[r²SCAN] Ba2PtAu (space group Fm-3m): atomic volume = 29.6 Å³ per atom